compound	space group	system	method	result	experiment
Ir-Ga-Al compound Ir3Ga2Al	P4/mmm, No. 123	(001) in-plane biaxial strain of +0.75%	DFT (r2SCAN)	length of lattice vector a 3.037 Å; cell parameter along the c axis 8.982 Å; crystal density 14.90 g/cm³; average nearest-neighbour interatomic distance 2.615 Å; distance from iridium to the closest atom in its first coordination shell 2.607 Å; maximum distance from Ir to its first-shell neighbors 2.623 Å	-
gallium oxide (Ga2O3)	Pbcn, No. 60	-	DFT-PBEsol	length of lattice vector a 7.356 Å; unit-cell parameter b 5.013 Å; cell parameter along the c axis 5.122 Å; crystal density 6.592 g/cm³; average nearest-neighbour interatomic distance 1.942 Å	Ga2O3 (alpha, R-3c): density = 6.44 g/cm³
ordered BCl0.5Br2.5	Pm, No. 6	-	HSE06+D3	length of lattice vector a 6.571 Å; unit-cell parameter b 7.199 Å; cell parameter along the c axis 6.596 Å; crystal density 2.798 g/cm³; average nearest-neighbour interatomic distance 1.853 Å; β (conventional cell) 119.7 deg	-
cesium zinc bismuth arsenide CsZn4BiAs2	P4/mmm, No. 123	under uniaxial strain of +1% in the [001] direction	DFT (r2SCAN)	length of lattice vector a 4.259 Å; cell parameter along the c axis 11.27 Å; crystal density 6.119 g/cm³; average nearest-neighbour interatomic distance 2.725 Å; distance from arsenic to the closest atom in its first coordination shell 2.517 Å; maximum distance from As to its first-shell neighbors 2.517 Å	-